Simulation summary

With PW91, we obtain for the (010) surface plane of AlIn$_{2}$P$_{2}$Sb [Imm2] (slab thickness = 6.3 Å) an electron work function of 4.7 eV. With GGA-PBEsol, we obtain for the (010) surface of PdNiSi2 [Pmc21] (11.7 Å film) a DOS near E$_{F}$ (about ±0.2 eV) of 0.476 states/eV per atom.